Calculated properties

Task: estimate the TM result for tetragonal Cu3AlS4 [I-42m].
Answer: electronic density of states near the Fermi level (within about 0.4 eV) 0.630 states/eV per atom

Q: What does SCAN+rVV10 give for hexagonal YIr6Ge3Si [P-6m2]?
A: The electronic density of states near the Fermi level (within about 0.4 eV) is 0.322 states/eV per atom.

Task: estimate the r2SCAN+D4 result for a substitutional oxygen impurity at the nitrogen site (O_N) (next to 1 Al) in trigonal In3AlN3P [P3m1] (substituted fraction x = 1/12).
Answer: electronic density of states near the Fermi level (within about 0.4 eV) 0.098 states/eV per atom

Q: What does AM05 give for a substitutional copper impurity at the nickel site (Cu_Ni) in tetragonal Ni2GaO4 [I41/amd] (substituted fraction x = 1/8) (remark: doubtful)?
A: The electronic density of states near the Fermi level (within about 0.4 eV) is 0.558 states/eV per atom, the near-EF spin polarization is 61.80 %, the total magnetization of the cell is 9.016 Bohr magnetons and the largest local spin magnetic moment μ_spin is 1.149 Bohr magnetons.

Task: estimate the DFT-r2SCAN result for a neutral fluorine vacancy (V_F) (site 2 of 2) in monoclinic CsPd2F5 [C2/c] (supercell size: 32 atoms).
Answer: electronic density of states near the Fermi level (within about 0.4 eV) 0.305 states/eV per atom

Task: estimate the DFT-r2SCAN result for a substitutional gallium impurity at the zinc site (Ga_Zn) (next to 6 Pd and 8 Zn) in rhombohedral Pd2Zn3 [R-3m] (substituted fraction x = 1/21).
Answer: electronic density of states near the Fermi level (within about 0.4 eV) 0.211 states/eV per atom

Task: estimate the DFT-HSE06 result for triclinic Pt3Cu16Au2Zn3 [P1] (intermediate pair configuration).
Answer: electronic density of states near the Fermi level (within about 0.4 eV) 0.258 states/eV per atom

Q: What does PBEsol+SOC give for a neutral cobalt vacancy (V_Co) (next to 12 Co) in tetragonal Co4Cu [I4/mmm] (supercell size: 25 atoms)?
A: The electronic density of states near the Fermi level (within about 0.4 eV) is 1.182 states/eV per atom, the total magnetization of the cell is 31.05 Bohr magnetons, the largest local spin magnetic moment μ_spin is 1.694 Bohr magnetons and the magnitude of the largest atomic orbital magnetic moment is 0.089 Bohr magnetons.

Task: estimate the DFT-PBEsol result for a substitutional zinc impurity at the nickel site (Zn_Ni) in cubic ScTiIrNi [F-43m] (substituted fraction x = 1/8).
Answer: electronic density of states near the Fermi level (within about 0.4 eV) 0.879 states/eV per atom

Task: estimate the HISS result for a neutral ruthenium-on-iridium antisite defect (Ru_Ir) in hexagonal Ru5Ir [P-62m] (supercell size: 36 atoms).
Answer: electronic density of states near the Fermi level (within about 0.4 eV) 0.620 states/eV per atom

Q: What does DFT-r2SCAN give for a substitutional vanadium impurity at the palladium site in tetragonal TiPd2 [I4/mmm] (substituted fraction x = 1/18)?
A: The electronic density of states near the Fermi level (within about 0.4 eV) is 0.581 states/eV per atom, the near-EF spin polarization is 4.66 %, the total magnetization of the cell is 3.043 Bohr magnetons and the largest local spin magnetic moment μ_spin is 2.311 Bohr magnetons.

Q: What does DFT-HSE06 give for Ti substituting for Ir in IrGe4 [P3121] (1 in 6)?
A: The electronic density of states near the Fermi level (within about 0.4 eV) is 0.254 states/eV per atom.